Formula & Theory & Remark & Adsorption energy from the free atom (negative if bound) [eV] \\
\hline
single Rh adatom on the Cu(110) surface & DFT-PBEsol & the same calculation in r2SCAN+rVV10 missed its lab check on metal adatoms & -5.390 \\